{"compound": "Y4C2Te", "space_group": "R-3m", "system": "(11-20) surface, 7.4 Å film", "method": "r2SCAN meta-GGA", "mean density of states in a window of roughly ±0.2 eV centred on E_F [states/eV per atom]": 0.275}
{"compound": "AlGa6As4Sb3", "space_group": "P1", "method": "HSE06 hybrid DFT", "calculated widest gap in the density of states around E_F [eV]": 1.041, "calculated E_LUMO − E_HOMO [eV]": 1.041}
{"compound": "Bi4Au4O4Se3S", "space_group": "Imm2", "method": "r2SCAN meta-GGA", "atomic volume [Å³/atom]": 19.4}
{"compound": "Sn2Au3Pd2(100) surface", "space_group": "C2/m", "system": "9.2 Å thin film", "method": "DFT (PBEsol)", "remark": "doubtful", "mean density of states in a window of roughly ±0.2 eV centred on E_F [states/eV per atom]": 0.289}
{"compound": "Pb2K2AsSb", "space_group": "P3m1", "system": "Se atom occupying a Sb lattice site (Se_Sb), substituted fraction x = 1/4", "method": "r2SCAN meta-GGA", "remark": "doubtful", "substitution energy E_sub [eV]": -0.60}
{"compound": "triiron boride (Fe3B)", "space_group": "Pnma", "system": "(010) surface plane, 16.3 Å thin film", "method": "GAM", "calculated energy band gap [eV]": 0.00}
{"compound": "PbSn4Se5S", "space_group": "C2/m", "method": "DFT (PBEsol)", "mean density of states in a window of roughly ±0.4 eV centred on E_F [states/eV per atom]": 0.402, "mixing energy relative to Sn5Se5S and Pb5Se5S in the C2/m structure [meV per atom]": -11.96}
{"compound": "Mo3WSe8", "space_group": "Cm", "method": "rev-vdW-DF2", "atomic volume [Å³/atom]": 20.5}
{"compound": "Al3MnY3Ge2(10-10) surface", "space_group": "P-62m", "system": "6.0 Å thin film", "method": "MS0", "remark": "not the ground state", "total magnetic moment per atom [μB per atom]": 0.38}
{"compound": "BeCu2Br4", "space_group": "I-42m", "system": "(100) surface, 8.4 Å film", "method": "r2SCAN+SOC", "ionization potential [eV]": 5.79}
{"compound": "Rh3Ir7", "space_group": "P-1", "method": "DFT (PBEsol)", "mean density of states in a window of roughly ±0.4 eV centred on E_F [states/eV per atom]": 1.059}
{"compound": "Sc4GeCBi", "space_group": "P2_1/m", "system": "neutral C-site vacancy (V_C), 28-site supercell", "method": "r2SCAN meta-GGA", "average outward movement of the atoms coordinating the defect site [Å]": 0.059, "maximum host-atom displacement [Å]": 0.265}
{"compound": "Ir2RhTe6", "space_group": "C2/m", "system": "Bi atom occupying a Te lattice site (Bi_Te) (next to 3 Ir), dopant: Bi, 4.17%", "method": "r2SCAN meta-GGA", "mean density of states in a window of roughly ±0.4 eV centred on E_F [states/eV per atom]": 0.281}
{"compound": "CuNi2Co", "space_group": "P4/mmm", "system": "Au atom occupying a Cu lattice site (Au_Cu), substituted fraction x = 1/8", "method": "DFT (PBEsol)", "mean density of states in a window of roughly ±0.4 eV centred on E_F [states/eV per atom]": 0.994, "spin polarization near the Fermi level [%]": -55.44, "cell spin magnetic moment [μ_B]": 21.84, "largest local magnetic moment (spin contribution) [μ_B]": 1.725}
{"compound": "yttrium orthoaluminate (YAlO3)", "space_group": "R-3c", "method": "DD-r2SCANH", "calculated widest gap in the density of states around E_F [eV]": 7.880, "calculated E_LUMO − E_HOMO [eV]": 7.880}
{"compound": "K2TlSbCl6", "space_group": "R3", "system": "neutral K vacancy (site 2 of 2), 30-atom cell, from the pure elements", "method": "DFT (PBEsol)", "E_f [eV]": 3.94}